First-principles data

cesium rubidium ruthenium oxide (CsRbRuO<sub>4</sub>) (P2<sub>1</sub>/m) | r²SCAN | asymptotic Curie temperature: -7.1 K
La<sub>4</sub>P<sub>3</sub>Se (Cmmm) | r2SCAN+rVV10 | average volume per atom: 27.7 Å3/atom
rubidium sodium magnesium bromide (RbNaMg<sub>2</sub>Br<sub>6</sub>) (C2/c) | r2SCAN+rVV10 | principal component of the electric field gradient at the rubidium site: 2.63 ×10²¹ V/m² | Rb-site field-gradient asymmetry parameter: 0.90 | Rb quadrupolar coupling magnitude: 8.50 MHz | highest zero-field quadrupole resonance frequency of the Rb nuclei: 4.79 MHz | principal component of the electric field gradient at the sodium site: -0.94 ×10²¹ V/m² | Na-site field-gradient asymmetry parameter: 0.07
monoclinic Sr2Pb2HoCu3O8 (P21/c, monoclinic) | r²SCAN | conduction-band density-of-states effective mass: 1.5 mₑ | N<sub>C</sub> (300 K): 4.6e+19 per cm³ | gap to the next-higher conduction band in the same spin channel: 0.00 eV | hole eff. mass: 0.61 mₑ | hole density-of-states effective mass: 2.2 mₑ | hole effective density of states (Nv) at 300 K: 8.3e+19 per cm³
Y3PtGa3Ge2 (P-62m) | r²SCAN | ω<sub>p</sub>: 3.36 eV | RMS Fermi velocity: 4.82 ×10⁵ m/s | resistivity–mean free path product (ρλ): 22.5 ×10⁻¹⁶ Ω m² | plasma frequency along the direction where it is lowest: 3.30 eV | maximum plasma frequency: 3.40 eV | figure of merit ρλ along the optimal transport axis: 21.1 ×10⁻¹⁶ Ω m²
barium aluminum oxide (BaAl<sub>2</sub>O<sub>4</sub>) (Ama2) | r2SCAN shifted to the HSE06 gap | refractive index along the a axis at 589 nm: 1.68 | refractive index along the b axis at 589 nm: 1.69 | refractive index n<sub>c</sub> at 589 nm: 1.68 [experimental value: BaAl2O4 (P63): refractive index = 1.683 (at 589 nm)]
Y3AuC (Pnma) | r²SCAN | average imaginary part of the interband relative permittivity (800–2500 nm): 20
YAuZnGa2 (I-4m2) | r²SCAN | per-atom electron population of the occupied Ga(4s) states: 1.2 | Ga 4s-band center vs. E<sub>F</sub> (occupied states): -7.13 eV | per-atom electron population of the occupied Ga(4p) states: 2.8 | Ga 4p-band center vs. E<sub>F</sub> (occupied states): -3.14 eV